First-principles data

a GaFe2Mn(110) slab [Fm-3m] (4.0 Å slab) was studied in r²SCAN (remark: not the ground state; doubtful), where its vacuum work function equals 4.6 eV.
Within r2SCAN+rVV10, an Ag dopant on a Ga site (Ag_Ga) in L12 GaFe3 (1-in-8 replacement) is found to have an electronic DOS in a window of about ±0.4 eV centered on the Fermi energy of 0.532 states/eV per atom, a spin polarization around the Fermi energy of -51.85 %, a total magnetic moment per cell of 59.49 Bohr magnetons and a maximum local spin moment of 2.669 Bohr magnetons.
Within HSE03, a Cu3Mg3Ca(0001) slab [P6_3/m] (6.3 Å slab) is found to have a vacuum work function of 3.6 eV.
Within LDA, W substituting for Hg in Cu2HgSnTe4 [I-42m] (1 in 4) (remark: doubtful) is found to have a total magnetic moment per cell of 0.406 Bohr magnetons and a maximum local spin moment of 0.223 Bohr magnetons.
Within HSEsol, Cu2Pd [I4/mmm] is found to have an electronic DOS in a window of about ±0.4 eV centered on the Fermi energy of 0.176 states/eV per atom.
Within PBEsol, a neutral Si vacancy (next to 2 Hf, 6 Ni and 1 Ti) in Hf2TiNi4Si4 [Immm] (33-atom cell) is found to have an electronic DOS in a window of about ±0.4 eV centered on the Fermi energy of 0.495 states/eV per atom.
A neutral N interstitial (N_i) in GaIn6ScN8 [Pm] (32-atom supercell, referenced to the pure elements) was studied in r²SCAN, where its E_f equals 1.8 eV.
A neutral Se-site vacancy (V_Se) (site 1 of 4) in Hf3Se4Te2 [P3m1] (36-atom simulation cell) was studied in TM, where its electronic DOS in a window of about ±0.4 eV centered on the Fermi energy equals 0.310 states/eV per atom.
A neutral C vacancy in Ta4C2SiGe [P-6m2] (32-atom cell, from the pure elements) was studied in HSE06 (remark: doubtful: it includes the strain energy of another functional's geometry), where its E_f equals 2.3 eV.
Within PBEsol, a neutral Zn vacancy (14-fold site) in TaCu2Zn3 [P4/mmm] (24-atom cell) is found to have an electronic DOS in a window of about ±0.4 eV centered on the Fermi energy of 0.395 states/eV per atom.
Within WC, a slab cut parallel to the (001) plane of Rh3Ti2 (thickness of about 8 Å, with substitution of the outermost Rh by Ni) is found to have an electronic DOS in a window of about ±0.2 eV centered on the Fermi energy of 1.307 states/eV per atom.
W3Ti2 [R-3m] was studied in MACE-MPA-0 (machine-learned potential), where its heat of formation equals -0.1 eV/atom.
Within HSE06, a neutral Nb vacancy (site 2 of 5) in Nb14MoRh [P4/mmm] (32-atom cell) is found to have an electronic DOS in a window of about ±0.4 eV centered on the Fermi energy of 0.792 states/eV per atom.
Ta2Zr3Ge3 [P6_3/mcm] was studied in optB88-vdW, where its electronic DOS in a window of about ±0.4 eV centered on the Fermi energy equals 0.606 states/eV per atom.
Within r²SCAN, a neutral Ga vacancy (site 3 of 4) in Ga4Al2BP7 [R3m] (56-atom cell) (remark: doubtful: the moment doesn't fit the electron count, so bands are partly filled on this k-mesh) is found to have a total magnetic moment per cell of 1.219 Bohr magnetons and a maximum local spin moment of 0.367 Bohr magnetons.
Within SevenNet-0 (machine-learned potential), MnCuCs2Cl6 [I4/mmm] is found to have a C44 of 9.38 GPa, a VRH Poisson's ratio of 0.263, a speed of sound (longitudinal, polycrystalline) of 2.816 km s⁻¹, a speed of sound (shear waves, polycrystal) of 1.596 km s⁻¹ and an elastic Debye temperature θD of 172.8 K.
Within r²SCAN, a Ge dopant on a Pt site (Ge_Pt) (next to 11 Pt and 1 Ti) in Pt8Ti [I4/mmm] (4.17% Ge doping) is found to have an electronic DOS in a window of about ±0.4 eV centered on the Fermi energy of 0.688 states/eV per atom.
A neutral Ge-site vacancy (V_Ge) (next to 5 Ge, 1 Hf, 1 Ti and 3 W) in WTiHfGe6 [P2] (36-atom simulation cell) was studied in r2SCAN+SOC, where its electronic DOS in a window of about ±0.4 eV centered on the Fermi energy equals 0.351 states/eV per atom.
a CuAg(110) slab [P4/mmm] (8.2 Å slab) was studied in mBEEF (remark: doubtful: it includes the strain energy of another functional's geometry), where its E_surf equals 1.0 J/m².
Within rVV10, a sheet of Mo2Se3Te [C2/m] (2 layers) is found to have a cleaving energy of 0.5 J/m².
Within AM05, a Ru3W(100) slab [I4/mmm] (7.6 Å slab) is found to have an electronic DOS in a window of about ±0.2 eV centered on the Fermi energy of 1.093 states/eV per atom.
Within r²SCAN, an Y dopant on a La site (Y_La) (4-fold site) in SnRu2La5 [Fmmm] (1-in-20 replacement) is found to have an electronic DOS in a window of about ±0.4 eV centered on the Fermi energy of 0.842 states/eV per atom.
Within HSE06, GaB4P5 [R3m] (remark: doubtful: the average over energy may be far from the value at the Fermi level itself, and can even change the other way) is found to have an electronic DOS in a window of about ±0.4 eV centered on the Fermi energy of 0.035 states/eV per atom.
Within TASK, a GaInS2(010) slab [P2_1/m] (11.0 Å slab) is found to have a calculated energy band gap of 2.2 eV.
AgSe2O5 [P-1] was studied in HISS, where its calculated largest gap near EF equals 2.745 eV and its calculated energy separation between the highest filled and lowest empty states equals 0.000 eV.
Within SevenNet-0 (machine-learned potential), Sn substituting for Sb (next to 4 In) in In3Ga3As4Sb2 [Pmm2] (1 in 4) is found to have a substitution energy of 0.4 eV.
Within LDA, a Ga dopant on an Al site (Ga_Al) in sodium tetraiodoaluminate (NaAlI4) [I-4] (1-in-8 replacement) is found to have a substitution energy of 0.8 eV.
Within HSE06, an InBP2(11-20) slab [R3m] (3.6 Å slab) is found to have a calculated energy band gap of 1.7 eV.
Within PET-OMat-S (machine-learned potential), Pt4Pd4Zn [I4/mmm] is found to have a bulk modulus B0 of 191 GPa.
Within LDA (VWN), CsCl-type ruthenium aluminide is found to have an electronic DOS in a window of about ±0.4 eV centered on the Fermi energy of 0.762 states/eV per atom.
ScLuH2O2Se2 [Pm] was studied in PBEsol, where its average electron effective mass equals 1.18 m_e.
Within r2SCAN+SOC, a neutral Cu-site vacancy (V_Cu) in CuAu2Pd5 [I4/mmm] (32-atom supercell, referenced to the pure elements) (remark: doubtful: it includes the strain energy of another functional's geometry) is found to have an E_f of 1.2 eV.